| compound | space group | case | functional | ionization energy [eV] |
|---|---|---|---|---|
| Mg2SeS | Pmmn | (010) surface | r2SCAN | 5.9 |
| CdCu<sub>2</sub>S<sub>2</sub>Se<sub>2</sub>Sn (100) | C2 | - | r2SCAN | 5.1 |